Simulation summary

- In3Al2GaP3As3(0 1 0) surface (Cm, no. 8), thickness t = 18.4 Å: revPBE (remark: doubtful: it includes the strain energy of another functional's geometry) surface energy σ 0.59 J/m²
- CaGa2C2(1 1 0) surface (P2/m, no. 10), thickness t = 7.7 Å: r2SCAN+rVV10 (remark: doubtful: it includes the strain energy of another functional's geometry) surface energy σ 0.52 J/m²
- NiO (P42/mmc), (101) surface, 4.9 Å film: PET-OMAD-S (machine-learned potential) surface energy σ 1.10 J/m²
- face-centered cubic Au(1 1 0) surface, thickness t = 13.3 Å: revPBE (remark: doubtful: it includes the strain energy of another functional's geometry) surface energy σ 1.10 J/m² [experiment: Au (fcc, Fm-3m): mean surface energy = 1.4 J/m²]
- β-CuCl(10-10) surface, thickness t = 9.7 Å: PET-OMAD-S (machine-learned potential) surface energy σ -0.10 J/m²
- CuZnSe2(11-20) surface (R3m, no. 160), thickness t = 3.9 Å: PET-OMAD-S (machine-learned potential) surface energy σ 0.40 J/m²
- SrI2(1 0 0) surface (Pnma, no. 62), thickness t = 18.9 Å: PET-OMAD-S (machine-learned potential) surface energy σ 0.08 J/m²
- Sc4InGa(11-20) surface (P-6m2, no. 187), thickness t = 5.0 Å: MACE-MPA-0 (machine-learned potential) surface energy σ 0.95 J/m²
- Zr2AlN3(0 0 1) surface (I4/mmm, no. 139), thickness t = 13.3 Å: PET-OMat-S (machine-learned potential) surface energy σ 1.18 J/m²
- WMoC(11-20) surface (P3m1, no. 156), thickness t = 6.1 Å: PET-MAD-S 1.6 (machine-learned potential) surface energy σ 3.30 J/m²
- Al5N2P2As(11-20) surface (R3m, no. 160), thickness t = 3.6 Å: r2SCAN (remark: doubtful: it includes the strain energy of another functional's geometry) surface energy σ 0.31 J/m²
- D022 VNi3 (I4/mmm), (100) surface, 5.3 Å film: PET-OMat-S (machine-learned potential) surface energy σ 2.73 J/m²
- Sc2AlAs3(0 0 1) surface (Immm, no. 71), thickness t = 5.7 Å: PET-OMat-S (machine-learned potential) surface energy σ 1.19 J/m²
- B2 CoFe(1 1 0) surface (Pm-3m, no. 221), thickness t = 9.9 Å: PBEsol surface energy σ 2.67 J/m²
- KYS2(11-20) surface (R-3m, no. 166), thickness t = 8.1 Å: r2SCAN surface energy σ 0.74 J/m²
- FeB-type LaSi(0 1 0) surface, thickness t = 7.9 Å: PBEsol surface energy σ 1.02 J/m²
- Au5Ag(1 0 0) surface (C2/m, no. 12), thickness t = 7.2 Å: WC (remark: doubtful: it includes the strain energy of another functional's geometry) surface energy σ 0.97 J/m²
- hcp Ni (P63/mmc), (0001) surface, 10.0 Å film: PBEsol surface energy σ 2.24 J/m² [experiment: Ni (Fm-3m): mean surface energy = 1.94 J/m² (at melting point, in vacuum, zero creep)]
- PdZnAl4 (I422), (100) surface, 6.2 Å film: r2SCAN (remark: doubtful: it includes the strain energy of another functional's geometry) surface energy σ 1.12 J/m²
- W6C5 (C2/m), (010) surface, 13.7 Å film: PBEsol surface energy σ 3.09 J/m²
- CoCu (C2/m), (100) surface, 12.3 Å film: PET-OMat-S (machine-learned potential) surface energy σ 1.76 J/m²
- CdMnSSe (R3m), (11-20) surface, 3.8 Å film: SevenNet-l3i5 (machine-learned potential) (remark: not the ground state) surface energy σ 0.15 J/m²
- Cd2SeTe (P3m1), (11-20) surface, 8.9 Å film: r2SCAN surface energy σ 0.24 J/m²
- CoNiAs2(10-10) surface (P-3m1, no. 164), thickness t = 9.4 Å: SevenNet-l3i5 (machine-learned potential) surface energy σ 0.87 J/m²